DFT results

With r2SCAN+U, we obtain for Zn7Fe22O40 [Cm] a shear modulus of 71 GPa and a Young's modulus of 189 GPa.

Calculations on Ag3Cu4O8 [P-1] with r2SCAN yield a shear modulus of 18 GPa and a Young's modulus of 49 GPa.

With r2SCAN, we obtain for K8Pb2O7(O2) [P1] a shear modulus of 15 GPa and a Young's modulus of 39 GPa.

With r2SCAN+U, we obtain for FeTcO3 [P-1] a shear modulus of 57 GPa and a Young's modulus of 153 GPa.

Calculations on TiMo4Fe3 [R-3m] with PBEsol yield a shear modulus of 85 GPa and a Young's modulus of 229 GPa.

Calculations on BeMnF6 [P2_1/c] with r2SCAN yield a shear modulus of 20 GPa and a Young's modulus of 44 GPa.

With r2SCAN, we obtain for Cd3MnFe4Ga4S16 [P1] a shear modulus of 20 GPa and a Young's modulus of 51 GPa.

Calculations on MoH2F8 [P1] with r2SCAN yield a shear modulus of 4 GPa and a Young's modulus of 9 GPa.

With PBEsol, we obtain for Y2MoFe3 [P63/mmc] a shear modulus of 37 GPa and a Young's modulus of 102 GPa.

Calculations on GaO [Pbca] with r2SCAN+rVV10 yield a shear modulus of 49 GPa and a Young's modulus of 121 GPa.

Calculations on K4PbO4 [P-1] with r2SCAN yield a shear modulus of 14 GPa and a Young's modulus of 37 GPa.

Calculations on SrSn2Sb2As4 [P-3m1] with PBEsol yield a shear modulus of 34 GPa and a Young's modulus of 84 GPa.

Calculations on double perovskite Ba2CaIrO6 with r2SCAN yield a shear modulus of 66 GPa and a Young's modulus of 168 GPa.

Calculations on Mn2Al13 [P-1] with r2SCAN yield a shear modulus of 44 GPa and a Young's modulus of 112 GPa.

Calculations on Li5CuO3 [Cccm] with r2SCAN yield a shear modulus of 58 GPa and a Young's modulus of 143 GPa.

Calculations on Sc4O [Cmce] with r2SCAN yield a shear modulus of 41 GPa and a Young's modulus of 106 GPa.

With r2SCAN+U+rVV10, we obtain for CuCrF8 [P-1] a shear modulus of 17 GPa and a Young's modulus of 42 GPa.

With r2SCAN+U, we obtain for Ba2CaCoFe2F14 [C2/c] a shear modulus of 30 GPa and a Young's modulus of 79 GPa.

With r2SCAN+U, we obtain for Li3Mn(CO3)2(O2) [P-1] a shear modulus of 26 GPa and a Young's modulus of 67 GPa.

Calculations on Mn2TiWO6 [P1] with r2SCAN+U yield a shear modulus of 56 GPa and a Young's modulus of 150 GPa.

With r2SCAN, we obtain for MnRu3Si4 [R3] a shear modulus of 111 GPa and a Young's modulus of 281 GPa.

With r2SCAN, we obtain for Ti2NbB6 [P6/mmm] a shear modulus of 252 GPa and a Young's modulus of 577 GPa.

Calculations on Fe3GeO6 [Cm] with r2SCAN+U yield a shear modulus of 54 GPa and a Young's modulus of 144 GPa.

Calculations on FePd6Pt [Fm-3m] with r2SCAN yield a shear modulus of 66 GPa and a Young's modulus of 179 GPa.